Calculated properties

ScGaAl2N4 [Pm] by LDA => harmonic average of the effective mass of holes over crystal directions 2.740 m_0